DFT results

We ran rev-vdW-DF2 on r2SCAN+rVV10 geometries on an isolated Al atom on suspended defect-free single-layer h-BN, strained 4% biaxially in tension (remark: the same calculation in r2SCAN+rVV10 missed its lab check) and found that its E_bind at the most favourable binding site, free-atom reference, positive when bound is 0.39 eV and its ΔETS for atom permeation, referenced to the gas-phase atom is 4.60 eV. We ran rev-vdW-DF2//r2SCAN+rVV10 on the reaction AsH* → As* + H* (decomposition of an adsorbed fragment; the group's H moves to a surface Si atom that is three or more bonds from its site) bridging neighbouring atoms of two dimers in one row (Si and Si) on otherwise clean Si(001)-2×1 (2.36 nm² cell) (remark: not checked against measurements; the path was followed in a higher electronic state; the reference surface relaxed to a lower form) and found that its reaction energy ΔE is -0.70 eV.